1. hydrogen interstitial near the interface of nitrided SiO2 on polar 4H-SiC surfaces, 4.9 Å into the 4H-SiC from interface 1, the Si face, (0001), of 4H-SiC against nitrided SiO2, bonded to 1 C + 1 Si at charge +1, bonded to 2 Si at charge -1: TASK (remark: one site in one model; its depth differs with its charge; the same calculation in HSE06 missed its lab check) +1/-1 CTL referenced to the 4H-SiC VBM 1.64 eV